First-principles data

O vacancy with added 2 H near the interface of amorphous SiO₂ on amorphous InGaZnO₄ (model 2), depth in a-InGaZnO₄ = 0.5 Å, relative to interface 1 by DFT (r2SCAN) (remark: one site in one model; includes a wider rearrangement of the stack; a lower structure may be missing; the passivant doesn't stay bonded at the defect; a nearby site is lower; a lower state of another sort isn't counted; an unsure charge correction; not checked against measurements) -> ΔE of the passivation reaction with H₂ molecules as reference, EF = midgap of a-InGaZnO₄ (ΔE < 0 exothermic) -2.43 eV
P_Si–H complex near the Si(001)/SiO₂ interface, at a depth of 3.7 Å in the Si from interface 1 by DFT (r2SCAN) (remark: one site in one model; not checked against measurements) -> ΔE_pass (molecular H₂ reference, EF at Si midgap, negative if exothermic) 0.79 eV
Cu_Ga with added H near the a-Al₂O₃/a-InGaZnO₄ interface, depth in a-InGaZnO₄ = 1.9 Å, relative to interface 1 by HISS (remark: one site in one model; includes a wider rearrangement of the stack; its depth differs with its charge; not checked against measurements) -> ΔE of the passivation reaction with H₂ molecules as reference, EF = midgap of a-InGaZnO₄ (ΔE < 0 exothermic) -2.42 eV